Simulation summary

Calculations on the reaction [C5H14NSi]* + Hf(MeCp)2Me(OMe) → Me* + [C5H14NSi]Hf(MeCp)2(OMe)* (Hf(MeCp)2Me(OMe) = methoxo(methyl)bis(methylcyclopentadienyl)hafnium) at a full inhibitor layer of (dimethylamino)trimethylsilane (bound by SiMe3(NMe2) → SiC5H14N* + ½ H2; 2.0 per nm²) on bare W(110) (1.48 nm² cell, gas at 10 Pa) with transition-state theory on r²SCAN+rVV10 (remark: not checked against measurements; from a constrained structure, not a true saddle; with estimated vibrations) yield a log10 of the prefactor of the reaction from the adsorbed state in s⁻¹ (250 °C) of 9.7 and a log10 of the rate constant of the reaction from the adsorbed state in s⁻¹ (250 °C) of -8.5. With transition-state theory on r²SCAN+rVV10, we obtain for the reaction O-[C3H9Si]* + MoCl5 → O-MoCl4* + [C3H9Si]Cl at a full inhibitor layer of (dimethylamino)trimethylsilane (bound by SiMe3(NMe2) + H* → SiC3H9* + C2H7N; 2.7 per nm²), less one molecule per cell, on amorphous WO3 with 4.1 OH/nm² (model of the native oxide on W) (A = 1.46 nm², P = 10 Pa) (remark: not checked against measurements; an unconfirmed saddle; one patch of a glass that a learned potential made; with estimated vibrations) a log10 of the prefactor of the reaction from the adsorbed state in s⁻¹ (400 °C) of 13.2 and a log10 of the rate constant of the reaction from the adsorbed state in s⁻¹ (400 °C) of -6.7. Calculations on the reaction HfCl4 → HfCl3* + Cl* at a full inhibitor layer of aniline (bound by aniline → C6H6N* + H*; 1.4 per nm²) on dried amorphous SiO2, with strained, exposed Si and 1.4 free OH per nm² (1.45 nm² cell, gas at 10 Pa) with transition-state theory on r²SCAN+rVV10 (remark: not checked against measurements; an unconfirmed saddle; one patch of a glass that a learned potential made; the slab has a lower form; with estimated vibrations) yield a log10 of the prefactor of the reaction from the adsorbed state in s⁻¹ (250 °C) of 13.8 and a log10 of the rate constant of the reaction from the adsorbed state in s⁻¹ (250 °C) of 0.0. With transition-state theory on r²SCAN+rVV10, we obtain for the reaction O-[C4H12NSi]* + MoCl5 → O-MoCl4* + [C4H12NSi]Cl at a full inhibitor layer of bis(dimethylamino)dimethylsilane (bound by SiMe2(NMe2)2 + H* → SiC4H12N* + C2H7N; 1.9 per nm²) on non-crystalline RuO2 skin on Ru(0001) carrying 3.8 OH groups per nm² (native oxide of ruthenium, modelled) (A = 1.57 nm², P = 10 Pa) (remark: not checked against measurements; a structure isn't fully relaxed; an upper limit; from a constrained structure, not a true saddle; its electronic state is in doubt; one patch of a glass that a learned potential made; the adsorbed precursor is ionized, so this holds only at about one per cell; the true top may be higher; with estimated vibrations) a log10 of the prefactor of the reaction from the adsorbed state in s⁻¹ (400 °C) of 11.0 and a log10 of the rate constant of the reaction from the adsorbed state in s⁻¹ (400 °C) of -7.1. Calculations on the reaction RuO4 → RuO4* (in which the surface's N-Si bond parts) on amorphous Si3N4 surface with 4.3 F atoms and 4.3 NH groups per nm² (A = 1.16 nm², P = 10 Pa) with transition-state theory on r²SCAN+rVV10 (remark: this method missed its lab check on sticking probabilities; its edge-sharing tetrahedra may be unusually reactive; one patch of a glass that a learned potential made; the slab has a lower form; with estimated vibrations) yield a log10 of the prefactor of the reaction from the adsorbed state in s⁻¹ (250 °C) of 11.1 and a log10 of the rate constant of the reaction from the adsorbed state in s⁻¹ (250 °C) of 0.0. Calculations on the reaction Ru(tmm)(CO)3 → Ru(tmm)(CO)2* + CO* (Ru(tmm)(CO)3 = tricarbonyl(trimethylenemethane)ruthenium) at a full inhibitor layer of butylphosphonic acid (bound by BuPO3H2 → PC4H10O3* + ½ H2; 5.6 per nm²) on bare TiN(100) (1.78 nm² cell, gas at 10 Pa) with transition-state theory on r²SCAN+rVV10 (remark: not checked against measurements; a surface atom is drawn up, over an unknown barrier; from a constrained structure, not a true saddle; its electronic state is in doubt; with estimated vibrations) yield a log10 of the prefactor of the reaction from the adsorbed state in s⁻¹ (250 °C) of 11.3 and a log10 of the rate constant of the reaction from the adsorbed state in s⁻¹ (250 °C) of -89.0. Calculations on the reaction O-[C3H9Si]* + Hf(OtBu)4 → O-Hf(OtBu)3* + [C3H9Si]OtBu (Hf(OtBu)4 = tetrakis(tert-butoxo)hafnium) at a full inhibitor layer of (dimethylamino)trimethylsilane (bound by SiMe3(NMe2) + H* → SiC3H9* + C2H7N; 2.5 per nm²), less one molecule per cell, on amorphous HfO2 with 6.7 OH per nm² (1.19 nm² cell, gas at 10 Pa) with transition-state theory on r²SCAN+rVV10 (remark: not checked against measurements; an unconfirmed saddle; crowded by its periodic images; one patch of a glass that a learned potential made; with estimated vibrations) yield a log10 of the prefactor of the reaction from the adsorbed state in s⁻¹ (250 °C) of 8.9 and a log10 of the rate constant of the reaction from the adsorbed state in s⁻¹ (250 °C) of -9.2. Calculations on the reaction Ru(dmbd)(CO)3 → Ru(dmbd)(CO)2* + CO* (Ru(dmbd)(CO)3 = tricarbonyl(2,3-dimethylbutadiene)ruthenium) at a full inhibitor layer of ethanol (bound by EtOH → C2H5O* + ½ H2; 4.7 per nm²), less one molecule per cell, on clean Cu(111) surface (A = 1.48 nm², P = 10 Pa) with transition-state theory on r²SCAN+rVV10 (remark: not checked against measurements; an unconfirmed saddle; the inhibitors move aside, over an unknown barrier; the top may be a constrained point on the way into the layer; with estimated vibrations) yield a log10 of the prefactor of the reaction from the adsorbed state in s⁻¹ (250 °C) of 11.1 and a log10 of the rate constant of the reaction from the adsorbed state in s⁻¹ (250 °C) of 5.9.